First-principles data

1. tetragonal ScZr$_{4}$Zn$_{5}$ intermetallic (P4/mmm): PBEsol DOS within ~0.4 eV of E$_{F}$ 0.674 states/eV per atom
2. monoclinic manganese zinc fluoride (MnZnF$_{4}$) (P2$_{1}$/c), (010) surface plane, 7.2 Å thin film: SOGGA (remark: not the ground state) theoretical band-gap energy 1.4 eV
3. Ti3WRu2, (110) film, about 9 Å thick, with Pt for the outermost Ru: PBEsol DOS within ~0.2 eV of E$_{F}$ 1.019 states/eV per atom
4. rhombohedral cesium potassium cadmium phosphide (Cs$_{2}$K$_{2}$CdP$_{2}$) (R$\bar{3}$m), (11$\bar{2}$0) surface plane, 14.4 Å thin film: PBEsol electron affinity (EA) 2.1 eV
5. In7GaTe4Se4 (Pm), S substituting for Se (site 2 of 4), 25% S: HSE06+D3(BJ) theoretical largest energy gap near the Fermi level 0.738 eV, theoretical gap between the highest occupied and lowest unoccupied levels 0.738 eV
6. cubic Zr$_{3}$ScCo$_{8}$Al$_{4}$ intermetallic (Pm$\bar{3}$m): r2SCAN theoretical band-gap energy 0.0 eV
7. tantalum tin selenide (TaSn$_{2}$Se$_{6}$), neutral Se vacancy (next to 3 Sn) in a sheet, calculated in a cell of 27 atoms: PBEsol DOS within ~0.4 eV of E$_{F}$ 0.254 states/eV per atom
8. cubic potassium sodium antimonide (KNa$_{2}$Sb) (Fm$\bar{3}$m), (110) surface plane, 10.9 Å thin film: vdW-DF-cx theoretical lowest direct bandgap 0.628 eV [experiment: KNa2Sb (cubic, Fm-3m): band gap = 1.0 eV (p-type photocathode)]